MgCuAl [Imma]; EAM (force field); minimum optical phonon frequency ω_min at the Γ point (imaginary modes negative) 40.79 1/cm
L12 PtPd3 [Pm-3m]; r2SCAN; electronic density of states near the Fermi level (within about 0.2 eV) 1.879 states/eV per atom; Fermi-surface average of vF 2.740 10⁵ m/s; isotropically averaged Drude plasma energy 7.074 eV; (ρλ)_avg over directions 4.494 10⁻¹⁶ Ω m²
MnPtBr6 [R-3]; r2SCAN (remark: doubtful); harmonic average of the effective mass of holes over crystal directions 1.744 mₑ
BaPbSe2 [P63/mmc]; HSE06; minimum optical phonon frequency ω_min at the Γ point (imaginary modes negative) 27.46 1/cm
TaNbAsP [Imm2]; PBEsol+DMFT; calculated energy gap 0.00 eV
CdSnTe2 [R-3m, no. 166], using the MgSnTe2 cell parameters; PBEsol; ρ(300 K) 66.6 micro-ohm cm
InGaPAs [P3m1], on the lattice of InAlPAs; r2SCAN+D3(BJ); calculated direct band gap 0.728 eV
ScNiCu [Cmcm]; N12; V/N 14.4 Å^3/atom
Ba2HfS4 [I4/mmm, no. 139]; PBEsol; calculated direct band gap 0.825 eV
CdSiF6 [Fm-3m, no. 225]; PBEsol; formation energy -2.81 eV/atom
Zr3CuAl3Si2 [P-62m, no. 189]; HSE06 (remark: doubtful: it includes the strain energy of another functional's geometry); formation energy -0.69 eV/atom
Pd7Al [Fm-3m, no. 225]; r2SCAN+D3(BJ)-ATM; V/N 14.6 Å^3/atom
In3Ga5Sb8 [P3m1, no. 156]; PBEsol (remark: without LO-TO splitting); highest optical phonon frequency at Γ 211 1/cm
Ba2PtSi [R3m, no. 160]; PET-OMAD-S (machine-learned potential); second-order elastic constant C11 59.47 GPa; second-order elastic constant C12 18.25 GPa; second-order elastic constant C13 0.06 GPa; second-order elastic constant C33 0.01 GPa; second-order elastic constant C44 -0.01 GPa
BaCu2AsP [I4mm]; PBEsol; ρ0λ along c 18.80 10⁻¹⁶ Ω m²
Zn4VPN6 [Cm]; HSE06; calculated direct band gap 2.855 eV
ScTiP2 [P4/mmm, no. 123]; SevenNet-0 (machine-learned potential); second-order elastic constant C44 30.14 GPa; VRH Poisson's ratio 0.318; aggregate compressional wave velocity VP 6.992 km/s; aggregate shear-wave velocity VS 3.615 km/s; elastic Debye temperature θD 466.8 K
zinc blende SiGe, at a pressure of 1.5 GPa; PET-OMAD-S (machine-learned potential); aggregate compressional wave velocity VP 6.015 km/s; aggregate shear-wave velocity VS 3.400 km/s; elastic Debye temperature θD 409.2 K
Pb2CdSn2S5 [R-3m]; PBEsol; V/N 23.7 Å^3/atom
W10AgAu [C2/m, no. 12], using the Ta10AgAu cell parameters; PBEsol; minimum optical phonon frequency ω_min at the Γ point (imaginary modes negative) 32.05 1/cm
PtFe2Pd [P4/mmm, no. 123]; PBEsol; net spin moment 1.61 μB/atom
strontium hexafluorogermanate [Fm-3m, no. 225]; PBEsol; Hill-averaged shear modulus GH 20.10 GPa; Hill-averaged Young's modulus 53.73 GPa; second-order elastic constant C11 143.4 GPa; second-order elastic constant C12 10.30 GPa; second-order elastic constant C44 6.27 GPa; VRH Poisson's ratio 0.336
indium antimonate [Cmcm, no. 63], using the InAsO4 cell parameters; HSE06 (remark: without LO-TO splitting); highest optical phonon frequency at Γ 827 1/cm
SrCaNI [P-3m1]; AM05; minimum optical phonon frequency ω_min at the Γ point (imaginary modes negative) 48.03 1/cm